Within RPBE on r2SCAN geometries, Au substituting for Ta in amorphous TaC (averaged over the different sites) (remark: not checked against measurements; a learned potential made the glass; some hops differ from the host atom's; some hops don't start from their lowest state; sites were chosen for an easy hop of the host's atom) is found to have an E_b(solute–V_Ta), neighbouring pair, positive for attraction of 0.73 eV. Within RPBE on r2SCAN geometries, La substituting for Ta in amorphous Ta₅₀Si₂₀N₃₀ (averaged over the different sites) (remark: not checked against measurements; a learned potential made the glass; only 2 sites gave a value; sites were chosen for an easy hop of the host's atom) is found to have an E_b(solute–V_Ta), neighbouring pair, positive for attraction of 1.28 eV. Ag on Ta's site in amorphous Ta50N32O18 (mean over sites) was studied in PBEsol on r2SCAN geometries (remark: not checked against measurements; a learned potential made the glass; some hops differ from the host atom's; sites were chosen for an easy hop of the host's atom), where its E_b(solute–V_Ta), neighbouring pair, positive for attraction equals 0.01 eV. Within r2SCAN meta-GGA, Y substituting for Ta in amorphous Ta₂N (averaged over the different sites) (remark: not checked against measurements; a learned potential made the glass; only 2 sites gave a value; sites were chosen for an easy hop of the host's atom) is found to have an E_b(solute–V_Ta), neighbouring pair, positive for attraction of 1.53 eV. Nb substituting for Ta in amorphous Ta₃₆Si₁₄N₅₀ (averaged over the different sites) was studied in r2SCAN meta-GGA (remark: not checked against measurements; a learned potential made the glass; only 1 site gave a value; sites were chosen for an easy hop of the host's atom), where its E_b(solute–V_Ta), neighbouring pair, positive for attraction equals -0.14 eV, its energy barrier for hopping into an adjacent Ta vacancy equals 0.71 eV and its ΔQ relative to Ta self-diffusion (ΔE_m − E_b, vacancy mechanism, E_b > 0 for attraction) equals -0.16 eV. Within RPBE on r2SCAN geometries, Au substituting for Ta in amorphous Ru₃₇Ta₃₇N₂₆ (averaged over the different sites) (remark: not checked against measurements; a learned potential made the glass; only 1 site gave a value; sites were chosen for an easy hop of the host's atom) is found to have an E_b(solute–V_Ta), neighbouring pair, positive for attraction of -0.19 eV, an energy barrier for hopping into an adjacent Ta vacancy of 0.76 eV and a ΔQ relative to Ta self-diffusion (ΔE_m − E_b, vacancy mechanism, E_b > 0 for attraction) of -0.62 eV. Within RPBE on r2SCAN geometries, Li substituting for Ta in amorphous TaN (averaged over the different sites) (remark: not checked against measurements; a learned potential made the glass; some hops differ from the host atom's; only 2 sites gave a value; sites were chosen for an easy hop of the host's atom) is found to have an E_b(solute–V_Ta), neighbouring pair, positive for attraction of 0.11 eV and a ΔQ relative to Ta self-diffusion (ΔE_m − E_b, vacancy mechanism, E_b > 0 for attraction) of -1.83 eV. Ru on Ta's site in amorphous Ru37Ta37N26 (mean over sites) was studied in r2SCAN meta-GGA (remark: not checked against measurements; a learned potential made the glass; only 2 sites gave a value; sites were chosen for an easy hop of the host's atom), where its E_b(solute–V_Ta), neighbouring pair, positive for attraction equals -0.15 eV, its energy barrier for hopping into an adjacent Ta vacancy equals 0.96 eV and its ΔQ relative to Ta self-diffusion (ΔE_m − E_b, vacancy mechanism, E_b > 0 for attraction) equals -0.39 eV. Ru substituting for Ta in amorphous Ir₄₅Ta₅₅ (averaged over the different sites) was studied in PBEsol on r2SCAN geometries (remark: not checked against measurements; a learned potential made the glass; only 2 sites gave a value; sites were chosen for an easy hop of the host's atom), where its E_b(solute–V_Ta), neighbouring pair, positive for attraction equals -0.85 eV and its energy barrier for hopping into an adjacent Ta vacancy equals 0.74 eV. Hf substituting for Ta in amorphous Ta₃₆Si₁₄N₅₀ (averaged over the different sites) was studied in r2SCAN meta-GGA (remark: not checked against measurements; a learned potential made the glass; only 1 site gave a value; sites were chosen for an easy hop of the host's atom), where its E_b(solute–V_Ta), neighbouring pair, positive for attraction equals 0.51 eV, its energy barrier for hopping into an adjacent Ta vacancy equals 0.50 eV and its ΔQ relative to Ta self-diffusion (ΔE_m − E_b, vacancy mechanism, E_b > 0 for attraction) equals -1.01 eV. Within r2SCAN meta-GGA, Rh substituting for Ta in amorphous Cu₅₀Ta₅₀ (averaged over the different sites) (remark: not checked against measurements; a learned potential made the glass; only 2 sites gave a value; sites were chosen for an easy hop of the host's atom) is found to have an E_b(solute–V_Ta), neighbouring pair, positive for attraction of -0.33 eV and an energy barrier for hopping into an adjacent Ta vacancy of 0.92 eV. Ir substituting for Ta in amorphous Ta₃₉Al₁₄N₄₇ (averaged over the different sites) was studied in PBEsol on r2SCAN geometries (remark: not checked against measurements; a learned potential made the glass; some hops don't start from their lowest state; sites were chosen for an easy hop of the host's atom), where its E_b(solute–V_Ta), neighbouring pair, positive for attraction equals -0.45 eV, its energy barrier for hopping into an adjacent Ta vacancy equals 1.40 eV and its ΔQ relative to Ta self-diffusion (ΔE_m − E_b, vacancy mechanism, E_b > 0 for attraction) equals 0.06 eV. Within r2SCAN meta-GGA, Al substituting for Ta in amorphous Ta₄N (averaged over the different sites) (remark: not checked against measurements; a learned potential made the glass; some hops differ from the host atom's; sites were chosen for an easy hop of the host's atom) is found to have an E_b(solute–V_Ta), neighbouring pair, positive for attraction of 0.03 eV and a ΔQ relative to Ta self-diffusion (ΔE_m − E_b, vacancy mechanism, E_b > 0 for attraction) of -0.36 eV. Within r2SCAN meta-GGA, Ti substituting for Ta in amorphous Ta₅₀Si₂₀N₃₀ (averaged over the different sites) (remark: not checked against measurements; a learned potential made the glass; sites were chosen for an easy hop of the host's atom) is found to have an E_b(solute–V_Ta), neighbouring pair, positive for attraction of 0.00 eV, an energy barrier for hopping into an adjacent Ta vacancy of 1.20 eV and a ΔQ relative to Ta self-diffusion (ΔE_m − E_b, vacancy mechanism, E_b > 0 for attraction) of -0.57 eV. Ir substituting for Ta in amorphous TaN (averaged over the different sites) was studied in RPBE on r2SCAN geometries (remark: not checked against measurements; a learned potential made the glass; some hops don't start from their lowest state; some hops differ from the host atom's; only 2 sites gave a value; sites were chosen for an easy hop of the host's atom), where its E_b(solute–V_Ta), neighbouring pair, positive for attraction equals -0.48 eV and its ΔQ relative to Ta self-diffusion (ΔE_m − E_b, vacancy mechanism, E_b > 0 for attraction) equals -0.48 eV. Zr substituting for Ta in amorphous Ta₄N₅ (averaged over the different sites) was studied in r2SCAN meta-GGA (remark: not checked against measurements; a learned potential made the glass; sites were chosen for an easy hop of the host's atom), where its E_b(solute–V_Ta), neighbouring pair, positive for attraction equals 0.11 eV, its energy barrier for hopping into an adjacent Ta vacancy equals 0.87 eV and its ΔQ relative to Ta self-diffusion (ΔE_m − E_b, vacancy mechanism, E_b > 0 for attraction) equals -0.23 eV. Sb substituting for Ta in amorphous TaN (averaged over the different sites) was studied in r2SCAN meta-GGA (remark: not checked against measurements; a learned potential made the glass; some hops don't start from their lowest state; some hops differ from the host atom's; only 2 sites gave a value; sites were chosen for an easy hop of the host's atom), where its E_b(solute–V_Ta), neighbouring pair, positive for attraction equals 1.05 eV and its ΔQ relative to Ta self-diffusion (ΔE_m − E_b, vacancy mechanism, E_b > 0 for attraction) equals -2.14 eV. Mg substituting for Ta in amorphous Ta₅₀N₃₂O₁₈ (averaged over the different sites) was studied in PBEsol on r2SCAN geometries (remark: not checked against measurements; a learned potential made the glass; sites were chosen for an easy hop of the host's atom), where its E_b(solute–V_Ta), neighbouring pair, positive for attraction equals 0.23 eV. W on Ta's site in amorphous TaN (mean over sites) was studied in PBEsol on r2SCAN geometries (remark: not checked against measurements; a learned potential made the glass; some hops don't start from their lowest state; some hops differ from the host atom's; sites were chosen for an easy hop of the host's atom), where its E_b(solute–V_Ta), neighbouring pair, positive for attraction equals -0.18 eV and its ΔQ relative to Ta self-diffusion (ΔE_m − E_b, vacancy mechanism, E_b > 0 for attraction) equals 0.02 eV. Within PBEsol on r2SCAN geometries, Mg substituting for Ta in amorphous TaN (averaged over the different sites) (remark: not checked against measurements; a learned potential made the glass; only 2 sites gave a value; sites were chosen for an easy hop of the host's atom) is found to have an E_b(solute–V_Ta), neighbouring pair, positive for attraction of 0.47 eV and a ΔQ relative to Ta self-diffusion (ΔE_m − E_b, vacancy mechanism, E_b > 0 for attraction) of -2.14 eV. Within r2SCAN meta-GGA, Cu substituting for Ta in amorphous Ta₄N₅ (averaged over the different sites) (remark: not checked against measurements; a learned potential made the glass; some hops differ from the host atom's; only 2 sites gave a value; sites were chosen for an easy hop of the host's atom) is found to have an E_b(solute–V_Ta), neighbouring pair, positive for attraction of -0.54 eV. Within PBEsol on r2SCAN geometries, W substituting for Ta in amorphous Cu₅₀Ta₅₀ (averaged over the different sites) (remark: not checked against measurements; a learned potential made the glass; some hops don't start from their lowest state; only 2 sites gave a value; sites were chosen for an easy hop of the host's atom) is found to have an E_b(solute–V_Ta), neighbouring pair, positive for attraction of -0.37 eV and an energy barrier for hopping into an adjacent Ta vacancy of 0.72 eV. In substituting for Ta in amorphous Ta₄N₅ (averaged over the different sites) was studied in PBEsol on r2SCAN geometries (remark: not checked against measurements; a learned potential made the glass; only 2 sites gave a value; sites were chosen for an easy hop of the host's atom), where its E_b(solute–V_Ta), neighbouring pair, positive for attraction equals -0.05 eV. Within PBEsol on r2SCAN geometries, Nb on Ta's site in amorphous TaN (mean over sites) (remark: not checked against measurements; a learned potential made the glass; sites were chosen for an easy hop of the host's atom) is found to have an E_b(solute–V_Ta), neighbouring pair, positive for attraction of -0.08 eV, an energy barrier for hopping into an adjacent Ta vacancy of 1.52 eV and a ΔQ relative to Ta self-diffusion (ΔE_m − E_b, vacancy mechanism, E_b > 0 for attraction) of -0.11 eV. Within PBEsol on r2SCAN geometries, W substituting for Ta in amorphous TaB₂ (averaged over the different sites) (remark: not checked against measurements; a learned potential made the glass; sites were chosen for an easy hop of the host's atom) is found to have an E_b(solute–V_Ta), neighbouring pair, positive for attraction of -0.03 eV, an energy barrier for hopping into an adjacent Ta vacancy of 1.83 eV and a ΔQ relative to Ta self-diffusion (ΔE_m − E_b, vacancy mechanism, E_b > 0 for attraction) of -0.11 eV. Within r2SCAN meta-GGA, Ag substituting for Ta in amorphous Ru₃₇Ta₃₇N₂₆ (averaged over the different sites) (remark: not checked against measurements; a learned potential made the glass; some hops differ from the host atom's; only 2 sites gave a value; sites were chosen for an easy hop of the host's atom) is found to have an E_b(solute–V_Ta), neighbouring pair, positive for attraction of -0.39 eV and a ΔQ relative to Ta self-diffusion (ΔE_m − E_b, vacancy mechanism, E_b > 0 for attraction) of -0.80 eV. Within r2SCAN meta-GGA, Y substituting for Ta in amorphous Ru₅₀Ta₅₀ (averaged over the different sites) (remark: not checked against measurements; a learned potential made the glass; only 1 site gave a value; sites were chosen for an easy hop of the host's atom) is found to have an E_b(solute–V_Ta), neighbouring pair, positive for attraction of 0.46 eV and an energy barrier for hopping into an adjacent Ta vacancy of 0.46 eV. Within r2SCAN meta-GGA, Si substituting for Ta in amorphous Ta₅₀C₂₅N₂₅ (averaged over the different sites) (remark: not checked against measurements; a learned potential made the glass; some hops don't start from their lowest state; some hops differ from the host atom's; sites were chosen for an easy hop of the host's atom) is found to have an E_b(solute–V_Ta), neighbouring pair, positive for attraction of 0.36 eV and a ΔQ relative to Ta self-diffusion (ΔE_m − E_b, vacancy mechanism, E_b > 0 for attraction) of -1.52 eV. Re on Ta's site in amorphous Ta2N (mean over sites) was studied in PBEsol on r2SCAN geometries (remark: not checked against measurements; a learned potential made the glass; sites were chosen for an easy hop of the host's atom), where its E_b(solute–V_Ta), neighbouring pair, positive for attraction equals -0.15 eV, its energy barrier for hopping into an adjacent Ta vacancy equals 0.45 eV and its ΔQ relative to Ta self-diffusion (ΔE_m − E_b, vacancy mechanism, E_b > 0 for attraction) equals -0.08 eV. Ru substituting for Ta in amorphous TaN (averaged over the different sites) was studied in RPBE on r2SCAN geometries (remark: not checked against measurements; a learned potential made the glass; some hops differ from the host atom's; some hops don't start from their lowest state; sites were chosen for an easy hop of the host's atom), where its E_b(solute–V_Ta), neighbouring pair, positive for attraction equals -0.13 eV and its ΔQ relative to Ta self-diffusion (ΔE_m − E_b, vacancy mechanism, E_b > 0 for attraction) equals -1.07 eV. Within r2SCAN meta-GGA, Na substituting for Ta in amorphous Ta₇₅Si₂₅ (averaged over the different sites) (remark: not checked against measurements; a learned potential made the glass; only 1 site gave a value; sites were chosen for an easy hop of the host's atom) is found to have an E_b(solute–V_Ta), neighbouring pair, positive for attraction of 0.51 eV, an energy barrier for hopping into an adjacent Ta vacancy of 0.14 eV and a ΔQ relative to Ta self-diffusion (ΔE_m − E_b, vacancy mechanism, E_b > 0 for attraction) of -1.20 eV. Cu substituting for Ta in amorphous Ta₄₀W₃₅Si₂₅ (averaged over the different sites) was studied in PBEsol on r2SCAN geometries (remark: not checked against measurements; a learned potential made the glass; only 1 site gave a value; sites were chosen for an easy hop of the host's atom), where its E_b(solute–V_Ta), neighbouring pair, positive for attraction equals 0.00 eV, its energy barrier for hopping into an adjacent Ta vacancy equals 0.42 eV and its ΔQ relative to Ta self-diffusion (ΔE_m − E_b, vacancy mechanism, E_b > 0 for attraction) equals 0.01 eV.